[HSE06 on r2SCAN geometries] reduced-density amorphous InGaZnO4 (ρ = 5.53 g cm⁻³), Ga atom (bonded to 5 O; to 6 O without the defect; 2.73 Å from the defect) at interstitial H (charge +1; as a hydroxyl; nearest metals Zn at 2.5 Å, Ga at 2.7 Å, In at 2.8 Å, Zn at 2.9 Å and Zn at 3.0 Å) (remark: such values missed their lab check; a learned potential made the glass): quadrupole coupling C_Q of ⁷¹Ga = -35.1 MHz